Simulation summary

Within r2SCAN+rVV10 with HSE06 band edges, a Sb_Sn center in tetragonal SnCdCuAgSe4 (I-4, tetragonal) (under the most favorable growth conditions for the defect) is found to have a ΔHf (EF = E_VBM + Eg/2) of 0.62 eV.
A v_S center in triclinic Sb16Se21S3 (P-1, triclinic) (atomic position 2i: 0.12, 0.81, 0.3) was studied in HSE06 (remark: further charges may be stable), where its charge-state transition level (2+/0) referenced to the VBM equals 0.86 eV and its charge-state transition level (2+/0) under the CBM equals 0.62 eV.
A Li_Zn center in tetragonal ZnHgS2 (P-4m2, tetragonal) (under the most favorable growth conditions for the defect) was studied in r2SCAN with HSE06 band edges (remark: further charges may be stable), where its ΔHf (EF = E_VBM + Eg/2) equals 0.18 eV.
Within r2SCAN with HSE06 band edges, a Ge_Cu center in stannite copper cadmium germanium selenide (remark: further charges may be stable) is found to have a charge-state transition level (3+/2+) referenced to the VBM of 0.02 eV, a charge-state transition level (3+/2+) under the CBM of 0.83 eV, a charge-state transition level (2+/+) referenced to the VBM of 0.21 eV, a charge-state transition level (2+/+) under the CBM of 0.64 eV, a charge-state transition level (+/0) referenced to the VBM of 0.84 eV and a charge-state transition level (+/0) under the CBM of 0.01 eV.
The (100) surface of GeSi3 (P-4m2) (ending in 2 Si over GeSi, from the bulk band edges) was studied in HSE06, where its ionization potential (IP) equals 5.40 eV.
Within HSE06, an O_As center in monoclinic MgSiAsP (Cc, monoclinic) is found to have a charge-state transition level (+/0) referenced to the VBM of 0.95 eV, a charge-state transition level (+/0) under the CBM of 0.92 eV, a charge-state transition level (0/−) referenced to the VBM of 1.25 eV and a charge-state transition level (0/−) under the CBM of 0.62 eV.
Within r2SCAN, the orthorhombic Pt2Ta(110) surface (Cmcm, orthorhombic) (outermost layer Pt, subsurface Ta) is found to have a work function Φ of 4.11 eV.
Within r2SCAN, the (0001) surface of Mn2S3 (R-3) (ending in 3 S over 3 Mn) is found to have a work function Φ of 5.94 eV.
The (101) surface of CaMnFeP2 (I-4m2) (ending in P over Mn) was studied in r2SCAN, where its work function Φ equals 4.05 eV.
The (100) facet of orthorhombic strontium selenite (SrSeO3) (Pnma, orthorhombic) (outermost layer O, subsurface Se, from the bulk band edges) was studied in HSE06, where its E_vac − E_CBM equals 1.13 eV.
A H_i center in h-boron nitride was studied in r2SCAN, where its metastable charge-state transition level (+/0) referenced to the VBM equals 2.90 eV and its metastable charge-state transition level (0/−) referenced to the VBM equals 2.02 eV.
the orthorhombic bismuth metasilicate(100) surface (Cmc2_1, orthorhombic) (outermost layer a half-occupied layer of O, subsurface Bi, from the bulk band edges) was studied in r2SCAN, where its ionization potential (IP) equals 3.97 eV.
Within r2SCAN on a learned potential's paths, v_Pt migration in hexagonal Pt2LaB (P6_222, hexagonal) (path: the easiest that leads in all three directions) is found to have a migration energy for three-dimensional diffusion of 2.25 eV.
A self-trapped hole (STH) in monoclinic ZrAc2Cs2Se6 (C2/m, monoclinic) was studied in r2SCAN+rVV10, where its energy gain upon self-trapping equals 0.20 eV, its level position above the VBM equals 0.99 eV and its structural distortion energy ΔE_dist equals 0.79 eV.
Within r2SCAN+rVV10 with HSE06 band edges, a v_O center in orthorhombic C19H20O (Cmc2_1, orthorhombic) is found to have a ZPL position for electron capture by a center of charge +1 of 3.06 eV, an E_rel (e⁻ capture at q = +1) of 0.20 eV, a mean phonon energy Eph for capture of an electron by the +1 charge state of 127 meV, a lower limit of the Huang-Rhys parameter for electron capture at q = +1 of 1.6, a classical NMP barrier (e⁻ capture, initial charge state +1) of 10.16 eV and a luminescence peak if a centre of charge +1 captures an electron radiatively of 2.86 eV.
Within r2SCAN+rVV10, a neutral H vacancy in BaHI (P4/nmm) (H-rich) is found to have a defect formation energy of 1.23 eV.
Within HSE06, S_O–Lu_Hf in monoclinic hafnium(IV) oxide (remark: a level of Lu_Hf–S_O may be missing) is found to have a metastable charge-state transition level (+/0) referenced to the VBM of 2.73 eV, a metastable charge-state transition level (+/0) under the CBM of 2.95 eV, a metastable charge-state transition level (0/−) referenced to the VBM of 1.89 eV and a metastable charge-state transition level (0/−) under the CBM of 3.80 eV.
Within r2SCAN+rVV10, Ba6Pd2Au (C2/m) is found to have a layer thickness between outermost atomic planes of 3.40 Å, an interlayer spacing in the crystal of 7.30 Å and a shortest interatomic distance between layers of 4.55 Å.
Within HSE06, a Sb_Cd center in tetragonal CdKSb (P4/nmm, tetragonal) (remark: further charges may be stable) is found to have a charge-state transition level (+/0) referenced to the VBM of 0.36 eV and a charge-state transition level (+/0) under the CBM of 0.01 eV.
K vacancy in K2TeI6 (P21/c) (in equilibrium with the phases into which the crystal would decompose) was studied in r2SCAN+rVV10 with HSE06 band edges (remark: further charges may be stable), where its formation energy at the VBM for charge state +1 equals 1.17 eV, its formation energy at the VBM for charge state 0 equals 1.15 eV and its formation energy at the VBM for charge state -1 equals 1.62 eV.
the orthorhombic InAu3Mg2Y3(010) surface (Amm2, orthorhombic) (outermost layer a half-occupied layer of Mg, subsurface Au) was studied in r2SCAN, where its work function Φ equals 3.60 eV.
AgSnTeSe (R-3m) was studied in r2SCAN+rVV10, where its calculated 1L band gap equals 0.00 eV.
Within HSE06, the triclinic MoLuO4Br(001) surface (P-1, triclinic) (outermost layer O, subsurface Br and Mo, from the bulk band edges) is found to have an ionization potential (IP) of 8.41 eV.
Within HSE06, the monoclinic Y2CaTe2Se2(111) surface (P2/m, monoclinic) (outermost layer Se, subsurface CaY2Te2, from the bulk band edges) is found to have an ionization potential (IP) of 5.39 eV.
Mg on Y's site in beta-Y2Si2O7 (C2/m) was studied in r2SCAN with HSE06 band edges (remark: further charges may be stable), where its ZPL position for electron capture by a center of charge 0 equals 4.92 eV, its E_rel (e⁻ capture at q = 0) equals 1.47 eV, its mean phonon energy Eph for capture of an electron by the 0 charge state equals 70 meV, its lower limit of the Huang-Rhys parameter for electron capture at q = 0 equals 20.9, its classical NMP barrier (e⁻ capture, initial charge state 0) equals 2.03 eV and its luminescence peak if a centre of charge 0 captures an electron radiatively equals 3.45 eV.
Within r2SCAN+rVV10 with HSE06 band edges, a Sb_In center in cubic Al3InSb4 (P-43m, cubic) (under the most favorable growth conditions for the defect) (remark: further charges may be stable) is found to have a formation energy at the VBM for charge state +2 of 0.25 eV, a formation energy at the VBM for charge state +1 of 0.72 eV and a formation energy at the VBM for charge state 0 of 1.58 eV.
A dilute P dopant in fcc copper was studied in r2SCAN (remark: it replaces Cu), where its solution energy relative to the elemental solute equals 0.15 eV, its enthalpy of solution at saturation equals 0.51 eV, its ΔV equals 1.2 Å³ per solute atom and its vacancy–solute binding energy at the most strongly binding neighbor site equals 0.26 eV.
the hcp elemental magnesium(10-11) surface (outermost layer Mg, subsurface Mg) was studied in r2SCAN, where its tensile surface stress τ averaged over in-plane directions equals 1.1 N/m.
Within HSE06, the (001) facet of orthorhombic calcium metastannate (CaSnO3) (Pnma, orthorhombic) (outermost layer 2 O, subsurface O, from the bulk band edges) is found to have an E_vac − E_CBM of 3.30 eV.
Within PBE0, Zr_Sc–F_O in cubic scandium sesquioxide is found to have a charge-state transition level (2+/+) referenced to the VBM of 5.11 eV, a charge-state transition level (+/0) referenced to the VBM of 5.17 eV, a charge-state transition level (0/−) referenced to the VBM of 5.89 eV and a charge-state transition level (−/2−) referenced to the VBM of 5.92 eV.
Within r2SCAN+rVV10, a random alloy of Hf0.762Mo0.238S2 (P-3m1) is found to have a formation energy per atom of -1.51 eV per atom.
orthorhombic Ruddlesden–Popper La-4310 (Cmce, orthorhombic) was studied in r2SCAN, where its formation energy per atom equals -2.69 eV per atom.